DFT results

Calculations on C1 Cl3 La4 N1 Te1 [R3m] with HSE06 yield a theoretical E_gap of 0.90 eV.

With r²SCAN, we obtain for SrRh3Ga2 [P6/mmm] a theoretical E_gap of 0.00 eV.